DFT results

In4AlP4As in Imm2 / MACE-MPA-0 (machine-learned potential) / bulk modulus 70 GPa
In2GaSbAs2 in Cm / PET-OMat-S (machine-learned potential) / bulk modulus 46 GPa
K2In2Cr2O7 (potassium indium chromium oxide) in P-3m1 / PBE+U / lattice constant a 6.218 Å / lattice constant c 9.644 Å
Rb2HfCl6 (rubidium hafnium chloride) in Fm-3m, on the lattice of Cs2HfCl6 / PET-OMat-S+D3(BJ) (machine-learned potential) / longitudinal speed of sound in a polycrystal 2.239 km/s / transverse speed of sound in a polycrystal 1.167 km/s / elastic Debye temperature 123.2 K
Ag2Se (silver selenide) in Fm-3m, +2.4% biaxial strain in the (001) plane / PET-OMAD-S (machine-learned potential) (remark: without LO-TO splitting) / top optical phonon 94 cm-1
InGa3N4 (indium gallium nitride) in Pm / LDA / hole mass (harmonic mean over directions) 0.284 m_e
HgO (mercuric oxide) in P3221, -1.5% biaxial strain in the (0001) plane / MACE-MPA-0+D3(BJ) (machine-learned potential) (remark: without LO-TO splitting) / top optical phonon 551 cm-1
WMoS4 (tungsten molybdenum sulfide) in P-6m2, -1.2% biaxial strain in the (0001) plane / r2SCAN / computed smallest direct gap 1.792 eV; vs lab value: unstrained Mo0.5W0.5S2 (alloy, P63/mmc): smallest direct gap 1.86 eV (300 K, A exciton transition energy, exciton binding not added)